DFT results

bulk Janus 2H-MoSeS by r²SCAN => hole effective mass in the heaviest direction 1.00 m_e, energy separation to the next band at the valence band maximum 0.71 eV, smallest splitting between the lowest and next conduction bands near the conduction band minimum 0.00 eV, closest approach in energy of the top valence band to the next lower band around the VBM 0.33 eV, averaged effective mass of the heavier carrier type (electron or hole) 0.95 m_e